First-principles data

Compound & Case & Functional & Remark & Result \\
\hline
amorphous InGaZnO4 of low density (4.75 g/cm³) & nearest metal to an H on metal at an O vacancy holding one H (charge -1; with two electrons trapped on metals) & r2SCAN ΔSCF & not checked against measurements; a learned potential made the glass; without the cell's charged background, about 0.2 eV higher per unit of positive charge; some sites may ionize in a larger cell; most sites are probably less stable than at charge +1 & core-level Zn 2p binding-energy shift (relative to its element's mean in the defect-free film, mean over 5 sites where that is Zn) -0.13 eV; core-level Zn 2p binding-energy shift (relative to its element's mean in the defect-free film, lowest of 5 sites where that is Zn) -0.75 eV; core-level Zn 2p binding-energy shift (relative to its element's mean in the defect-free film, highest of 5 sites where that is Zn) 0.33 eV \\
amorphous gallium-zinc oxide (1:2 Ga:Zn) & Zn atom (with a share of the trapped electrons; neighbours O at 1.94, 2.04 and 2.19 Å; nearest metal Ga at 2.47 Å; 3.65 Å from the defect) at interstitial H (charge -1; as a hydroxyl; nearest metals Zn at 2.5 Å, Ga at 2.5 Å, Zn at 2.6 Å, Zn at 2.7 Å and Zn at 3.0 Å) & r2SCAN ΔSCF & not checked against measurements; a learned potential made the glass; metals trap two of the electrons, and in HSE06 such forms are almost never as stable as charge +1; includes a lasting rearrangement of the glass; without the cell's charged background, about 0.2 eV higher per unit of positive charge & core-level Zn 2p binding-energy shift (relative to its element's mean in the defect-free film) -0.18 eV \\
amorphous gallium-zinc oxide (1:1 Ga:Zn) & Zn atom (neighbours O at 1.87, 1.95, 1.97 and 2.45 Å; nearest metal Zn at 2.74 Å; 2.5 Å from the defect) at an O vacancy (charge +2; the missing O was bonded to 4 Zn; nearest metals Zn at 2.3 Å, Zn at 2.5 Å, Zn at 2.7 Å, Zn at 2.7 Å and Ga at 3.3 Å) & LAK ΔSCF on r2SCAN geometries & not checked against measurements; a learned potential made the glass; without the cell's charged background, about 0.2 eV higher per unit of positive charge & core-level Zn 2p binding-energy shift (relative to its element's mean in the defect-free film) 0.66 eV \\